Calculated properties

[r2SCAN+rVV10] hydroxylated (001) face of monoclinic-phase HfO₂ bearing 7.6 bridging OH groups per square nanometer, surface O atom (bonded to 2 Hf, and to Ta of the adsorbate; 0.1 Å below the adsorbate-free surface's top heavy atom) beside the adsorbed product of the step O-H* + Ta(NMe2)5 → O-Ta(NMe2)4* + HNMe2, adsorbate coverage of 0.95 per nm² (remark: the product may have lower forms): bond length O-Hf = 2.06 Å, bond length O-Ta (to the adsorbate) = 2.05 Å